Calculated properties

Calculations on a (100)-oriented slab of Ca1 Cl4 Cs1 Rb1 (≈8 Å thick, Ca → Cd substitution at the outermost Ca sites) with HSE yield an electron affinity of 2.38 eV.

Calculations on the Cd1 Mg2 Se4 Zn1(100) surface (space group I-42m) (t<sub>film</sub> = 8.9 Å) with HISS yield an electron affinity of 5.38 eV.

Calculations on a freestanding sheet of Br1 I2 La1 with HSE yield an electron affinity of 3.31 eV.

With GGA-PBEsol, we obtain for the (010) surface of CdZn3Te4 (space group Cm) (4.4 Å film) an electron affinity of 3.09 eV.

Calculations on the O3 Sn1 Ti1(010) surface (space group P2<sub>1</sub>/m) (t<sub>film</sub> = 7.5 Å) with GGA-PBEsol yield an electron affinity of 3.34 eV.

With r2SCAN+rVV10, we obtain for the Ca1 F2(311) surface (space group Fm-3m) (t<sub>film</sub> = 8.2 Å) an electron affinity of 1.12 eV.

Calculations on a sheet of Ge4Se3Te (space group P21/m) (2 layers) with HSE yield an electron affinity of 3.38 eV.

With r²SCAN, we obtain for the O1 S1 Zn2(110) surface (space group I-42d) (t<sub>film</sub> = 3.5 Å) an electron affinity of 3.35 eV.

With GGA-PBEsol, we obtain for the Au2 P1 Rb1 Se4(010) surface (space group I222) (t<sub>film</sub> = 16.0 Å) an electron affinity of 3.72 eV.

With SCAN+rVV10, we obtain for the Bi3 In1 Se6(110) surface (space group Cmc2<sub>1</sub>) (t<sub>film</sub> = 8.9 Å) an electron affinity of 4.43 eV.

With r²SCAN, we obtain for a freestanding sheet of F12 Ni1 V2 (space group P-1) (layer count 2) an electron affinity of 6.97 eV.

Calculations on the (010) surface of MgCdZnSe3 (space group Imm2) (8.3 Å film) with GGA-PBEsol yield an electron affinity of 4.03 eV.

With PBEsol+D3(BJ), we obtain for the Al2 O7 Rb2 Sb2(10-11) surface (space group P-3m1) (t<sub>film</sub> = 12.7 Å) an electron affinity of 2.51 eV.

With HISS, we obtain for the Ba2 Cu1 O6 U1(100) surface (space group I4/m) (t<sub>film</sub> = 5.7 Å) an electron affinity of 2.36 eV.

With DFT-LDA, we obtain for a freestanding sheet of Bi1 Sb1 Se2 Te1 (space group R3m) (1-layer slab) an electron affinity of 5.04 eV.

Calculations on the Cd3 Mg1 S1 Te3(11-20) surface (space group P3m1) (t<sub>film</sub> = 6.7 Å) with DFT-LDA yield an electron affinity of 3.91 eV.

With r²SCAN, we obtain for the Al1 As3 In2(110) surface (space group Cmc2<sub>1</sub>) (t<sub>film</sub> = 8.2 Å) an electron affinity of 3.77 eV.

With GGA-PBEsol, we obtain for the Ag2 Hg1 I4(101) surface (space group I-42m) (t<sub>film</sub> = 5.7 Å) an electron affinity of 3.88 eV.

With HSE, we obtain for the (110) surface of SiSn (space group P4322) (8.5 Å film, hydrogen-capped) an electron affinity of 3.43 eV.

Calculations on the (11-20) surface of Na2ThF6 (space group P-31m) (5.6 Å film) with HSE yield an electron affinity of 1.36 eV.

Calculations on the Cl1 K1 Mo1 O5 P1(100) surface (space group P4/nmm) (t<sub>film</sub> = 6.4 Å) with GGA-PBEsol yield an electron affinity of 3.93 eV.

With PBEsol+D3, we obtain for the Ca1 Mg2 S3(10-10) surface (space group P-3m1) (t<sub>film</sub> = 9.8 Å) an electron affinity of 3.04 eV.

Calculations on the Ac1 Cl1 S1(110) surface (space group F-43m) (t<sub>film</sub> = 17.2 Å) with GGA-PBEsol yield an electron affinity of 1.88 eV.

With DFT-LDA, we obtain for the K1 S2 Ti1(11-20) surface (space group R3m) (t<sub>film</sub> = 7.1 Å) an electron affinity of 2.23 eV.

With HSE, we obtain for a freestanding sheet of Se2 Sn1 an electron affinity of 5.09 eV.

With GGA-PBEsol, we obtain for the beta-Er<sub>2</sub>Si<sub>2</sub>O<sub>7</sub>(110) surface (t<sub>film</sub> = 5.3 Å) an electron affinity of 5.50 eV.

With HISS, we obtain for the O2 Y1(010) surface (space group C2/m) (t<sub>film</sub> = 3.7 Å) an electron affinity of 1.33 eV.

Calculations on a freestanding sheet of Hf1 S6 Sn2 (space group C2/m) (1-layer slab) with DFT-LDA yield an electron affinity of 5.89 eV.

Calculations on the Co1 P1 Te1(001) surface (space group P2<sub>1</sub>3) (t<sub>film</sub> = 5.8 Å) with WC yield an electron affinity of 4.58 eV.

Calculations on the Se5 Tl2(110) surface (space group C2/m) (t<sub>film</sub> = 12.3 Å) with GGA-PBEsol (remark: doubtful: this method may have relaxed the cell to another structure than the given one) yield an electron affinity of 3.89 eV.

Calculations on a freestanding sheet of In6 S2 Se3 Te1 (space group Cm) (1-layer slab) with r²SCAN (remark: doubtful) yield an electron affinity of 4.10 eV.

Calculations on the Ag1 Ba1 Te3 V1(010) surface (space group P2<sub>1</sub>/m) (t<sub>film</sub> = 8.5 Å) with r²SCAN yield an electron affinity of 4.21 eV.